GGA-PBEsol predicts that As substituting for S in AgCu2GaS4 (I-42m) (1 in 16) has a N(E) within ~0.4 eV of E_F of 0.554 states/eV per atom.
HSE gives the Ru_Zn defect in wurtzite ZnSe (P6₃mc) (1 out of 18) (remark: doubtful) a calculated largest energy gap near the Fermi level of 0.955 eV and a calculated occupied-unoccupied gap of 0.955 eV. As measured, undoped ZnSe (wurtzite, P63mc) has a band gap of 2.8 eV (300 K, direct).
HSE gives the (110) surface of WMoGe₂Si₂ (P4/mmm) (film thickness 4.6 Å) (remark: doubtful: it includes the strain energy of another functional's geometry) a surface energy σ of 2.26 J m⁻².
TASK predicts that Li₃UO₄ (I4/mmm) has a largest local spin magnetic moment μ_spin of 1.156 Bohr magnetons.
GGA-PBEsol gives the (112̄0) surface of Ba₃As (R3̄m) (film thickness 6.9 Å) a work function Φ of 2.49 eV.
r2SCAN+SOC predicts that the neutral V_In defect in Ba₃In₃Ga₂ (P6₃/mmc) (32-atom supercell, referenced to the pure elements) (remark: doubtful: it includes the strain energy of another functional's geometry) has a formation energy E_f of 1.68 eV.
HSE gives the (112̄0) surface of AgCu₃Al₃ (R3m) (film thickness 4.1 Å) (remark: doubtful: it includes the strain energy of another functional's geometry) a surface energy σ of 1.07 J m⁻².
SOGGA gives the Te_S defect in K₂MoO₂S₂ (C2/c) (1 out of 8) (remark: doubtful: it includes the strain energy of another functional's geometry) a ΔE_sub of 1.15 eV.
r²SCAN predicts that the Pb_Mg defect in Mg₂Sc₃Cu (P4/mmm) (1 out of 8) has a unit cell dimension a of 3.267 Å, a unit-cell parameter c of 11.97 Å, an average distance from the impurity site to the 12 nearest atoms of 3.206 Å and a relative change in mean atomic volume of -0.438 %.
GGA-PBEsol gives the Si_Sb defect in Pd₂InSb (P6̄m2) (1 out of 8) a ΔE_sub of 0.28 eV.
PET-OMat-S (machine-learned potential) predicts that the (100) surface of SrIrPdGa2 (P4/nmm) (4.3 Å film) has a surface energy σ of 0.75 J m⁻².
r²SCAN predicts that the neutral Ca_Ba defect in ordered Ba₀.₅Ca₀.₅Au (Fm3̄m) (32-atom supercell) has a N(E) within ~0.4 eV of E_F of 0.637 states/eV per atom.
GGA-PBEsol predicts that the (101) surface of γ-ZrH (P4₂/mmc) (film thickness 5.4 Å) has a calculated band gap of 0.00 eV.
r²SCAN predicts that the (101̄0) surface of Ti₆CoSe₂ (P6̄2m) (film thickness 11.9 Å) has a total magnetic moment per atom of 0.22 μB/atom.
r²SCAN gives the neutral V_Zn defect (site 5 of 5) in CdZn₅SSe₅ (Cm) (36-atom supercell) (remark: doubtful: the moment doesn't fit the electron count, so bands are partly filled on this k-mesh) a total spin moment m_s of the cell of 1 Bohr magnetons and a largest local spin magnetic moment μ_spin of 0.169 Bohr magnetons.
HSE predicts that TaV5Cr2 (I4/mmm) has a calculated band gap of 0.00 eV.
rev-vdW-DF2 gives SiSbTe3 (R-3) a formation enthalpy of -0.10 eV per atom.
r2SCAN+rVV10 predicts that the (001) surface of VNi (P4/nmm) (film thickness 10.8 Å) has a work function Φ of 3.86 eV.
HSE gives the neutral V_Rb defect in RbZnI₃ (C2/m) (30-atom supercell) a calculated largest energy gap near the Fermi level of 4.167 eV and a calculated occupied-unoccupied gap of 0.000 eV.
r²SCAN predicts that the Sn_In defect in Sr₈MgIn₂ (Immm) (1 out of 6) has a ΔE_sub of -0.57 eV.
PET-OMat-S (machine-learned potential) predicts that the Cd_Al defect (site 2 of 2) in D022 NbAl₃ (1 out of 27) has a ΔE_sub of 1.08 eV.
HSE gives the Ga_Si defect (site 2 of 5) in SnSi₅ (Cmc2₁) (1 out of 30) a ΔE_sub of 0.27 eV.
HSE gives a neutral Pb vacancy in a sheet of CaPb2Br6 (27-atom cell) an ionization potential of 7.49 eV.
GGA-PBEsol gives a thin (110)-oriented layer of YSc₂Cu (thickness: approx. 8 Å, indexing: ordered cell, substitution: Li for outermost Sc) an average distance from each atom to its closest neighbor of 2.615 Å, a thickness excluding van der Waals radii of 6.948 Å and a substituent–host nearest-neighbor distance in the film of 2.541 Å.